crystal	space group	method	formation energy referenced to the P2 phases of CdZnW<sub>2</sub>O<sub>8</sub> and CdZnMo<sub>2</sub>O<sub>8</sub> [meV atom⁻¹]
CdZnMoWO<sub>8</sub>	P2, #3	DFT-LDA	1.187